{"compound": "rhombohedral Cd₃MnSe₄", "space_group": "R3m", "method": "HSE", "remark": "not the ground state", "net moment [μB per atom]": 0.6}
{"compound": "clausthalite (lead selenide)", "system": "under uniaxial strain of -3.6% in the [111] direction, other dimensions fixed", "method": "N12", "remark": "doubtful: the gap is so narrow that the bands may be crossed or inverted", "calculated smallest direct gap [eV]": 0.262, "experimental value": "unstrained PbSe (rocksalt, Fm-3m): smallest direct gap 0.29 eV (300 K)"}
{"compound": "hexagonal La₂Ni₃Ge", "space_group": "P6̄m2", "method": "HSE", "remark": "doubtful: it includes the strain energy of another functional's geometry", "energy of formation [eV per atom]": -0.5}
{"compound": "rhombohedral NbMoCN", "space_group": "R3m", "system": "at 2.5 GPa", "method": "GGA-PBEsol", "lowest optical phonon at the zone centre (negative if imaginary) [cm⁻¹]": 164.8}
{"compound": "chalcopyrite copper aluminum disulfide", "system": "under biaxial strain of +3% in the (110) plane", "method": "GGA-PBEsol", "lowest optical phonon at the zone centre (negative if imaginary) [cm⁻¹]": 79.99}
{"compound": "V8Pd", "space_group": "I4/mmm", "method": "r²SCAN", "lowest optical phonon at the zone centre (negative if imaginary) [cm⁻¹]": 145.0}
{"compound": "Ni3AgAu2In6", "space_group": "R-3", "system": "+4.5% biaxial strain in the (0001) plane", "method": "r²SCAN", "strain normal to the (0001) plane [%]": -2.774}
{"compound": "tetragonal ordered In₀.₈Al₀.₂Sb", "space_group": "I4̄m2", "method": "GGA-PBEsol", "elastic constant C44 [GPa]": 28.28, "Poisson's ratio (Hill average)": 0.288, "Vickers hardness (empirical estimate) [GPa]": 3.293, "longitudinal speed of sound in a polycrystal [km/s]": 3.676, "transverse speed of sound in a polycrystal [km/s]": 2.004, "elastic Debye temperature [K]": 206.5}
{"compound": "half-Heusler TaFeSb", "space_group": "F4̄3m", "system": "under biaxial strain of +1.6% in the (111) plane", "method": "PET-OMat-S (machine-learned potential)", "energy relative to the unstrained cell [meV/atom]": 6.870, "mean in-plane stress, positive in tension [GPa]": 3.970}
{"compound": "monoclinic Ba₄PI₄Br", "space_group": "C2/m", "method": "GGA-PBEsol", "calculated smallest direct gap [eV]": 1.557}
{"compound": "monoclinic Rh₃AgGa₂", "space_group": "P2/m", "method": "r²SCAN+SOC", "volume [Å³ per atom]": 14}
{"compound": "rhombohedral CdHg₆Se₇", "space_group": "R3m", "method": "HSE", "energy of formation [eV per atom]": -0.4}
{"compound": "hexagonal SnZnSe₂", "space_group": "P6₃mc", "method": "vdW-DF2", "mean electron mass [electron masses]": 0.21}
{"compound": "rhombohedral CaLa₂Ir", "space_group": "R3m", "method": "optB88-vdW", "remark": "without LO-TO splitting", "top optical phonon [cm⁻¹]": 141}
{"compound": "Ti2Mo2C3", "space_group": "C2/m", "system": "+1.5% biaxial strain in the (001) plane", "method": "PET-OMat-S (machine-learned potential)", "remark": "without LO-TO splitting", "top optical phonon [cm⁻¹]": 708}
{"compound": "rhombohedral CdSbSe₃", "space_group": "R3̄", "method": "MACE-MPA-0+D3(BJ) (machine-learned potential)", "shear modulus (Hill average) [GPa]": 11.21, "Young's modulus (Hill average) [GPa]": 29.81, "elastic constant C11 [GPa]": 70.16, "elastic constant C12 [GPa]": 30.87, "elastic constant C13 [GPa]": 12.92, "elastic constant C33 [GPa]": 33.73}